{"compound": "MoLiN2(01-15) surface", "space_group": "R3m", "method": "r2SCAN+rVV10", "surface energy per unit area [J/m^2]": 1.37}
{"compound": "Pb2PdF6", "space_group": "C2/m", "method": "DFT-r2SCAN", "computed energy band gap [eV]": 1.85}
{"compound": "Ru2NiCsSb3", "space_group": "Immm", "method": "r2SCAN+rVV10", "net magnetization [Bohr magnetons per atom]": 0.00}
{"compound": "Si: silicon with 1 F, 1 Sb and 1 Si added, structure 95624b", "method": "DFT-r2SCAN", "energy relative to the starting structure [eV]": -1.70}
{"compound": "MoTcP", "space_group": "Pnma", "system": "(210) surface", "method": "RPBE", "RPBE E_ads(N2, molecular) [eV]": -0.53}
{"compound": "vacancy-ordered double perovskite ZrTl2Cl6", "method": "r2SCAN+rVV10", "net magnetization [Bohr magnetons per atom]": 0.00}
{"compound": "Ti3CuAl8", "space_group": "P4/mmm", "method": "DFT-r2SCAN", "net magnetization [Bohr magnetons per atom]": 0.00}
{"compound": "Ruddlesden-Popper SnBa2O4", "space_group": "I4/mmm", "method": "an optimally tuned hybrid with spin-orbit coupling", "computed energy band gap [eV]": 5.02}